formula  symmetry  functional  result
LiNi<sub>2</sub>Ga  Fm-3m  r2SCAN  density 7.23 g/cc; E<sub>coh</sub> per atom 3.74 eV atom⁻¹; Fermi-level density of states 0.34 per eV per atom
Li<sub>2</sub>MgS<sub>2</sub>  P4<sub>2</sub>/nmc  r2SCAN  formation energy from the elements -1.52 eV atom⁻¹
antiperovskite AgMn<sub>3</sub>N  -  PBE  density 7.67 g/cc; energy relative to competing phases 86 meV per atom; E<sub>coh</sub> per atom 3.99 eV atom⁻¹; Fermi-level density of states 0.98 per eV per atom
NbPtBe  P-62m  r2SCAN  V/N 13.7 Å³ per atom